HSE06 on r2SCAN geometries run on amorphous InGaZnO4, O atom (bonded to 1 In and 2 Zn; to 1 In and 3 Zn without the defect; 2.12 Å from the defect) at an O vacancy (charge +2; the missing O was bonded to 2 In and 1 Zn; nearest metals In at 2.0 Å, In at 2.1 Å, Zn at 2.8 Å, Zn at 3.5 Å and Ga at 3.6 Å) (remark: such values missed their lab check; a learned potential made the glass; includes a lasting rearrangement of the glass) finished: quadrupole coupling C_Q of ¹⁷O = 5.31 MHz